Calculated properties

We ran optB88-vdW//rev-vdW-DF2 on breakdown of RuCl2(CO)3* into RuCl2(CO)2* and CO* on an Ru(0001) surface carrying a preadsorbed H layer of 9.8 atoms per nm² (periodic surface cell of 1.02 square nanometres) (remark: the same calculation in rev-vdW-DF2 missed its lab check on clean surfaces' barriers) and found that its activation energy from the adsorbed reactant is 0.11 eV, its energy of the activated complex relative to the reactant in the gas phase is -3.46 eV and its difference in gas-referenced transition-state energy between the covered and clean surfaces (covered − clean) is 1.09 eV.

We ran r²SCAN+rVV10//rev-vdW-DF2 on Rh(CH3NC(CH3)NCH2)(CO)2 adsorbed on Rh(111) precovered with 23.5 B per nm² (supercell area of 1.57 nm²) (remark: the same calculation in rev-vdW-DF2 missed its lab check on clean surfaces; the surface itself rearranges; the layer rearranges into a lower form than its reference; an adsorbed state may be short-lived; a bond is so stretched that an adsorbate may be little more than its pieces; a ligand is bound by another atom than usual; the search may have missed a lower arrangement of the layer; the slab's lower magnetic state isn't used; it binds differently on the clean surface) and found that its change in E$_{ads}$ with respect to the pristine surface (positive = less strongly bound) is 0.36 eV.

When a Zn atom (bonded to 4 O; 2.86 Å from the defect) at an O vacancy (charge 0; the missing O was bonded to 3 In and 1 Zn; nearest metals In at 2.0 Å, In at 2.0 Å, In at 2.7 Å, Zn at 2.7 Å and Zn at 2.9 Å) in amorphous In-Zn oxide (In:Zn = 1:3) is calculated with LAK on r²SCAN geometries (remark: such values missed their lab check; a learned potential made the glass; it may ionize in a larger cell; the sign means little, as η is near 1), the C_Q(⁶⁷Zn) is -17.7 MHz.

We ran HSE on Ga-substitutional Al in freestanding ML GaTe (remark: not checked against measurements) and found that its formation energy when neutral (from fcc Al and solid Ga) is -0.13 eV.

When Li/Nb co-substituted GaN in the layered hexagonal phase, kept flat, with cation-site fractions of 8.33% and 8.33%, respectively (zero external stress, random alloy modelled by one Ga$_{40}$Li$_4$Nb$_4$N$_{48}$ SQS) is calculated with LDA (remark: the same calculation in HSE06 missed its lab check), the calculated band-gap energy (counting any defect levels) is 0.76 eV.

We ran PBEsol on HSE06 geometries on Zn on Si's site next to interstitial O in diamond cubic Si (Fd-3m) (charge -1, spin 1/2, about Cs symmetry, nucleus: Si with 4 Si at 2.32 to 2.37 Å, 2.32 Å from the atom with the most spin, mean of 2 alike) and found that its integrated spin magnetization in the atom's Voronoi volume is 0.028 electrons.

We ran PBEsol + Boltzmann transport with a constant mean free path on orthorhombic IrGe (Pnma, orthorhombic) (geometry optimized at the r²SCAN level, axis convention b < a < c) (remark: the same calculation in r2SCAN missed its lab check; so anisotropic that a polycrystal's value can lie far from the mean) and found that its n$_H$(295 K) from the magnitude of the mean Hall coefficient is 4.32 ×10²² cm⁻³ and its Hall mobility at 295 K divided by the mean free path in nm is 1.30 cm2/V·s.

When Cl on O's site in monoclinic ZrO2 (P21/c) (on the 4e site with 3 Zr + 1 O neighbours at a mean 2.21 Å) is calculated with r²SCAN, the Bader charge on Cl for defect charge state q = +1 is -0.69 e.

When the (4 4 $\bar{1}$) free surface of cubic nickel monoaluminide (Pm$\bar{3}$m, cubic) (off-axis (110), non-reconstructed, step termination of second-lowest PBEsol energy at midpoint μ, min. coordination 7 at Ni, Al deficiency of 0.5 atoms/period after accounting for bulk and terraces) is calculated with GGA-PBEsol (remark: not checked against measurements), the WF is 4.74 eV.

When gaseous Si(SiCl3)Cl2 (name: dichloro(trichlorosilyl)silicon) is calculated with PBE0-D3(BJ)//ωB97X-D3(BJ) (remark: not checked against measurements), the ionisation energy (vertical) is 8.61 eV, the vertical electron affinity is 2.11 eV, the EA (adiabatic) is 3.00 eV and the vertical detachment energy of the anion is 3.70 eV.

We ran rev-vdW-DF2 on the surface reaction H$_2$O_ads → OH_ads + H_ads on Mo(110) with 10.7 × 10¹⁴ cm⁻² of preadsorbed F (supercell area of 1.12 nm²) (remark: this method missed its lab check on clean surfaces' barriers; the layer has a lower arrangement that the search missed; the barrier may be too high, as the path starts above the reactants' lowest state) and found that its activation energy from the adsorbed reactant is 0.91 eV, its E$_{TS}$ − E(separately adsorbed products) is 1.85 eV and its difference in gas-referenced transition-state energy between the covered and clean surfaces (covered − clean) is 0.25 eV.

We ran GGA-PBEsol on $\mathrm{Ge_{i}}$ migration in θ-alumina (path: the lowest for long-range travel along one line, charge 0) (remark: not checked against measurements) and found that its migration energy is 0.32 eV, its activation volume for migration (positive when the barrier increases with pressure) is -1.3 Å³, its biaxial strain sensitivity of the activation energy for migration, (001) plane, tension positive is -35 meV/% and its change in migration barrier per unit tensile strain, uniaxial stress along [100] is -43 meV/%.